{"formula": "hexagonal NbTaN2", "sg": "P-6", "case": "under biaxial strain of -1% in the (0001) plane", "xc": "MACE-MPA-0 (machine-learned potential)", "mean atomic volume [Å^3/atom]": 11}
{"formula": "trigonal WMoC2", "sg": "P3m1", "xc": "GGA-PBEsol", "ΔH_f [eV per atom]": 0.4}